According to PBEsol on HSE06 geometries, the B_Ga–Beᵢ complex in hexagonal GaN (charge +1, spin 1/2, about Cs symmetry, nucleus: Ga with 4 N at 1.91 to 2.11 Å and 1 Be at 2.54 Å, 3.45 Å from the atom with the most spin, mean of 2 alike) (remark: this charge is never the stable one; the isotropic part lacks core polarization) has an isotropic ⁶⁹Ga hyperfine coupling a of 43.9 MHz and an axial ⁶⁹Ga hyperfine coupling b (A∥ = a + 2b) of 1.87 MHz.